Simulation summary

## β-Si3N4(0001) with 6.0 OH and 6.0 NH per nm², band of the Si-O stretch of OH bonded to Si (mixed with the antisymmetric Si-N stretch of NH bonded to two Si; the lower in wavenumber of 2 such; 6 modes per cell), 1.5 nm² cell
DFT-PBEsol results
remark: not checked against measurements; rough, from few k-points
infrared intensity (per cell, summed over both in-plane directions): 1200 km/mol